Calculated properties

Formula	System	Theory	Remark	Result
a-Si3N4 with 4.3 NH2/nm² and 4.3 NH/nm²	trimethylamine adsorbed, at a gas pressure of 10 Pa, in a 1.16 nm² simulation cell	transition-state theory on r2SCAN+rVV10	not checked against measurements; one patch of a glass that a learned potential made; the slab has a lower form	log₁₀ of the equilibrium fractional surface coverage of the undissociated molecule at 250 °C, reactions excluded -6.9
amorphous HfO2 with 6.7 OH/nm²	trichloro(cyclopentadienyl)hafnium adsorbed on a full inhibitor layer of (dimethylamino)trimethylsilane (bound by SiMe3(NMe2) + H* → SiC3H9* + C2H7N; 2.5 per nm²), at a gas pressure of 10 Pa, in a 1.19 nm² simulation cell	transition-state theory on optB88-vdW//r2SCAN+rVV10	not checked against measurements; one patch of a glass that a learned potential made; with estimated vibrations	log₁₀ of the equilibrium fractional surface coverage of the undissociated molecule at 250 °C, reactions excluded -5.8
bare Ru(0001)	trihydrido(trimethylamine)aluminium adsorbed on a full inhibitor layer of aniline (bound by aniline → C6H6N* + ½ H2; 1.9 per nm²), 1.57 nm² cell, gas at 10 Pa	transition-state theory on r2SCAN+rVV10	not checked against measurements; with estimated vibrations	log₁₀ of the equilibrium fractional surface coverage of the undissociated molecule at 250 °C, reactions excluded 0.0
amorphous Al2O3 with 7.2 OH/nm²	MoO2Cl2 adsorbed on a full inhibitor layer of chlorotrimethylsilane (bound by SiMe3Cl + H* → SiC3H9* + HCl; 2.7 per nm²), less one molecule per cell,, at a gas pressure of 10 Pa, in a 1.11 nm² simulation cell	transition-state theory on r2SCAN+rVV10	not checked against measurements; one patch of a glass that a learned potential made; the slab has a lower form; with estimated vibrations	log₁₀ of the equilibrium fractional surface coverage of the undissociated molecule at 400 °C, reactions excluded -4.9
amorphous WO3 with 4.1 OH per nm² (a model of tungsten's native oxide)	tetrakis(dimethylamido)hafnium adsorbed on a full inhibitor layer of acetic acid (bound by AcOH + OH* → C2H3O2* + H2O; 3.4 per nm²), less one molecule per cell,, 1.46 nm² cell, gas at 10 Pa	transition-state theory on HSE06-D3(BJ)//r2SCAN+rVV10	not checked against measurements; one patch of a glass that a learned potential made; with estimated vibrations	log₁₀ of the equilibrium fractional surface coverage of the undissociated molecule at 250 °C, reactions excluded -5.3
bare (111) face of platinum	tricarbonyl(trimethylenemethane)ruthenium adsorbed, at a gas pressure of 10 Pa, in a 1.07 nm² simulation cell	transition-state theory on r2SCAN+rVV10	its electronic state is in doubt; the adsorbed molecule has a nearly broken bond	log₁₀ of the equilibrium fractional surface coverage of the undissociated molecule at 250 °C, reactions excluded 0.0
clean C54-TiSi2(001)	bis(cyclopentadienyl)dihydridomolybdenum adsorbed, at a gas pressure of 10 Pa, in a 1.57 nm² simulation cell	transition-state theory on optB88-vdW//r2SCAN+rVV10	not checked against measurements; the adsorbed molecule has a nearly broken bond; the slab has a lower form	log₁₀ of the equilibrium fractional surface coverage of the undissociated molecule at 250 °C, reactions excluded 0.0
Cu2O(100) with 5.6×10¹⁴ cm⁻² bridging OH (copper native oxide model)	tricarbonyl(trimethylenemethane)ruthenium adsorbed on a full inhibitor layer of bis(dimethylamino)dimethylsilane (bound by SiMe2(NMe2)2 + H* → SiC4H12N* + C2H7N; 1.4 per nm²), at a gas pressure of 10 Pa, in a 1.43 nm² simulation cell	transition-state theory on r2SCAN+rVV10	not checked against measurements; with estimated vibrations	log₁₀ of the equilibrium fractional surface coverage of the undissociated molecule at 250 °C, reactions excluded -7.6
amorphous SiO2 with 4.1 OH per nm²	MoO2Cl2 adsorbed on a full inhibitor layer of dichlorodimethylsilane (bound by SiMe2Cl2 + H* → SiC2H6Cl* + HCl; 2.8 per nm²), less one molecule per cell,, 1.45 nm² cell, gas at 10 Pa	transition-state theory on optB88-vdW//r2SCAN+rVV10	not checked against measurements; one patch of a glass that a learned potential made; the slab has a lower form; with estimated vibrations	log₁₀ of the equilibrium fractional surface coverage of the undissociated molecule at 400 °C, reactions excluded -7.8
bare (110) face of tungsten	chlorotrimethylsilane adsorbed, at a gas pressure of 10 Pa, in a 1.13 nm² simulation cell	transition-state theory on rev-vdW-DF2//r2SCAN+rVV10	this method missed its lab check on desorption	log₁₀ of the equilibrium fractional surface coverage of the undissociated molecule at 250 °C, reactions excluded -6.1
amorphous TiO2 with 4.1 OH/nm²	tetrakis(dimethylamido)hafnium adsorbed on a full inhibitor layer of pyridine (bound by pyridine + H* → C5H6N*; 1.4 per nm²), less one molecule per cell,, at a gas pressure of 10 Pa, in a 1.46 nm² simulation cell	transition-state theory on r2SCAN+rVV10	not checked against measurements; one patch of a glass that a learned potential made; with estimated vibrations	log₁₀ of the equilibrium fractional surface coverage of the undissociated molecule at 250 °C, reactions excluded 0.0
bare (110) face of molybdenum	bis(tert-butylimido)bis(dimethylamido)molybdenum adsorbed on a full inhibitor layer of butanal (bound by butanal → C4H7O* + ½ H2; 5.9 per nm²), less one molecule per cell,, at a gas pressure of 10 Pa, in a 1.54 nm² simulation cell	transition-state theory on r2SCAN+rVV10	not checked against measurements; with estimated vibrations	log₁₀ of the equilibrium fractional surface coverage of the undissociated molecule at 250 °C, reactions excluded -9.6
Si(110), with one H on each top Si atom	butanethiol adsorbed, 1.25 nm² cell, gas at 10 Pa	transition-state theory on ωB97M-V//r2SCAN+rVV10	not checked against measurements	log₁₀ of the equilibrium fractional surface coverage of the undissociated molecule at 250 °C, reactions excluded -8.7
TiN(100) (clean surface)	bis(ethylcyclopentadienyl)ruthenium adsorbed on a full inhibitor layer of pyrrole (bound by pyrrole → C4H4N* + ½ H2; 3.9 per nm²), less one molecule per cell,, at a gas pressure of 10 Pa, in a 1.78 nm² simulation cell	transition-state theory on rev-vdW-DF2//r2SCAN+rVV10	not checked against measurements; its electronic state is in doubt; the adsorbed precursor has a lower state, perhaps behind a barrier; the inhibitors move aside, over an unknown barrier; with estimated vibrations	log₁₀ of the equilibrium fractional surface coverage of the undissociated molecule at 250 °C, reactions excluded -6.1
Si0.5Ge0.5(100)-2×1 surface with one chlorine atom bonded to each end of every dimer	Si2H6 adsorbed, at a gas pressure of 10 Pa, in a 1.22 nm² simulation cell	transition-state theory on r2SCAN+rVV10	not checked against measurements; a lower, reacted state exists; one random arrangement of the alloy	log₁₀ of the equilibrium fractional surface coverage of the undissociated molecule at 250 °C, reactions excluded -9.1
bare Cu(111)	tetrakis(dimethylamido)hafnium adsorbed on a full inhibitor layer of acetylacetone (enol) (bound by Hacac → C5H7O2* + ½ H2; 2.7 per nm²), less one molecule per cell,, 1.48 nm² cell, gas at 10 Pa	transition-state theory on rev-vdW-DF2//r2SCAN+rVV10	not checked against measurements; the inhibitors move aside, over an unknown barrier; with estimated vibrations	log₁₀ of the equilibrium fractional surface coverage of the undissociated molecule at 250 °C, reactions excluded -11.7